Computed values

transition-state theory on optB88-vdW//r2SCAN+rVV10 predicts that the reaction SiPh(OMe)3 → SiPh(OMe)2* + OMe* (with one of the surface's OH pulled off it and onto the Si, so that the unit has no bond to the surface; SiPh(OMe)3 = trimethoxy(phenyl)silane) on amorphous Al2O3 with 7.2 OH per nm² (2.22 nm² cell, gas at 10 Pa) (remark: r2SCAN+rVV10 missed its lab check on sticking probabilities; a higher saddle may lie on the way; one patch of a glass that a learned potential made; the slab has a lower form; with estimated vibrations) has a decadic logarithm of the rate coefficient in s⁻¹ for reaction out of the adsorbed state at 250 °C of 1.2. transition-state theory on r2SCAN+rVV10 predicts that the reaction Hf(NMe2)4 → C8H23HfN4* + H* (by C-H scission; Hf(NMe2)4 = tetrakis(dimethylamido)hafnium) at a full inhibitor layer of pyridine (bound by pyridine → C5H4N* + H*; 3.8 per nm²) on clean C54-TiSi2(001) (supercell area 1.57 nm², p_gas = 10 Pa) (remark: not checked against measurements; the slab has a lower form; with estimated vibrations) has a decadic logarithm of the rate coefficient in s⁻¹ for reaction out of the adsorbed state at 250 °C of -14.7, a log10 of the reverse rate constant in s⁻¹ at 250 °C of 3.9 and a lg of the reactive collision probability at the surface at 250 °C of -27.8. transition-state theory on optB88-vdW//r2SCAN+rVV10 gives the reaction Ge-H* + MoF6 → Ge-F* + MoHF5 on Si0.5Ge0.5(100)-(2×1), with one H on each dimer atom (1.22 nm² cell, gas at 10 Pa) (remark: r2SCAN+rVV10 missed its lab check on sticking probabilities; a higher saddle may lie on the way; an electron probably moves on adsorption; one random arrangement of the alloy; the path was followed in a higher electronic state; with estimated vibrations) a decadic logarithm of the rate coefficient in s⁻¹ for reaction out of the adsorbed state at 250 °C of 1.2. transition-state theory on optB88-vdW//r2SCAN+rVV10 gives the reaction RuO4 → RuO4* (between the inhibitors) at a full inhibitor layer of butanoic acid (bound by nPrCOOH → C4H7O2* + ½ H2; 6.3 per nm²), less one molecule per cell, on bare Ru(0001) (1.57 nm² cell, gas at 10 Pa) (remark: not checked against measurements; from a constrained structure, not a true saddle; the adsorbed precursor is ionized, so this holds only at about one per cell; the inhibitors move aside, over an unknown barrier; the top may be a constrained point on the way into the layer; with estimated vibrations) a decadic logarithm of the rate coefficient in s⁻¹ for reaction out of the adsorbed state at 250 °C of 4.0.